First-principles data

| Crystal | Symmetry | Theory | B0 [GPa] | experimental value |
|---|---|---|---|---|
| Y4Al2P | C2/m | DFT-r2SCAN | 64 | - |
| Zr2NbRu5Si2 | P4/mbm | DFT-r2SCAN | 230 | - |
| C3H4CuN3S | P21/c | r2SCAN+rVV10 | 26 | - |
| C4H11BBrF4N | P21/m | r2SCAN+rVV10 | 17 | - |
| ZrCuAgAl | F-43m | DFT-r2SCAN | 132 | - |
| BaMn3Fe3O11 | Cmcm | r2SCAN+U | 178 | - |
| CuTi5S10 | P-1 | DFT-r2SCAN | 56 | - |
| Ca2AlO4 | I4/mmm | DFT-r2SCAN | 144 | - |
| Y3Ni2In3 | P-62m | DFT-r2SCAN | 78 | - |
| Tb2NiAs2 | P63/mmc | DFT-r2SCAN | 103 | - |
| DyCoGe | Pnma | DFT-r2SCAN | 95 | - |
| Y8ZnP3Te4 | R-3m | r2SCAN+rVV10 | 73 | - |
| Zr2TaC3 | Pnma | DFT-r2SCAN | 265 | - |
| TlCr3Se5 | C2/m | DFT-r2SCAN | 46 | - |
| (H3O)Al(H5O2)F5·2H2O | Pc | r2SCAN+rVV10 | 36 | - |
| ZrPdPt | Cmcm | DFT-r2SCAN | 184 | - |
| CaIn | Pm-3m | DFT-r2SCAN | 38 | - |
| NbMnRuSi | F-43m | DFT-r2SCAN | 263 | - |
| rutile TiO2 | - | DFT-r2SCAN | 235 | bulk modulus = 206 GPa (rutile) |
| Ba3Y2Cu2PtO10 | C2/m | DFT-r2SCAN | 117 | - |
| ScPt5 | Cmmm | DFT-r2SCAN | 231 | - |
| double perovskite LiSr2ReO6 | I4/m | DFT-r2SCAN | 99 | - |
| Sc3Ru2Zn | P4/mmm | DFT-r2SCAN | 116 | - |
| monoclinic CuF2 | P21/c | DFT-r2SCAN | 84 | - |
| Li2Sr8B20O36(B2O5)(OH)2 | P-1 | DFT-r2SCAN | 80 | - |
| La6CoGe2S14 | P3 | DFT-r2SCAN | 63 | - |
| YHfIr2 | P4/mmm | DFT-r2SCAN | 168 | - |
| Ba2Sn3Sb6 | Pnma | r2SCAN+rVV10 | 34 | - |
| Ba3Sn2O7 | I4/mmm | DFT-r2SCAN | 125 | - |
| Zr6BCl14 | Cmce | DFT-r2SCAN | 24 | - |
| ErCr6Ge6 | Amm2 | DFT-r2SCAN | 87 | - |
| SrY2Mg9 | R-3m | DFT-r2SCAN | 38 | - |